First-principles data

| formula | space group | system | functional | remark | result |
|---|---|---|---|---|---|
| trigonal neodymium manganese rhenium oxide NdMnReO6 | #149 | - | r2SCAN+U | 4f moments left out | magnetic moment 0.6 μB per atom |
| MgBeSi2N4 | Pc | - | PBE | - | atomic volume 10 Å³ per atom |
| triclinic sodium lead vanadium oxide NaPbVO4 | #2 | - | r2SCAN | - | atomic volume 15 Å³ per atom |
| rhombohedral Cu2SeS3 | #148 | - | the RPA on formation and cohesion (on PBEsol's orbitals) | - | formation energy in the random phase approximation -0.14 eV atom⁻¹; E_coh (RPA) 2.94 eV atom⁻¹ |
| ThBe2Ge2 | P4/nmm | - | r2SCAN | - | atomic volume 16 Å³ per atom |
| tetragonal calcium magnesium rhodium hydride CaMgRhH5 | #129 | - | HSE06 | - | calculated direct band gap 1.92 eV |
| LiAg2PS4 | I-42m | - | r2SCAN | - | E_form -0.5 eV atom⁻¹ |
| Ni2ZrTe2 | P-4m2 | no spin | r2SCAN | - | calculated band gap 0.3 eV |
| tetragonal HfLa2N2Se2 | #139 | - | an optimally tuned hybrid (PBE-based) | - | SR exact-exchange weight from optimal tuning 30.6 %; spread of the Wannier function used for tuning 3.00 Å² |
| monoclinic stannic selenite | #14 | - | PBE | - | magnetic moment 0.0 μB per atom |
| NbVP2S6 | C2 | - | r2SCAN+rVV10 | - | atomic volume 20 Å³ per atom |
| Ba3In2O5Cl2 | I4/mmm | - | HSE06 | - | calculated direct band gap 3.86 eV |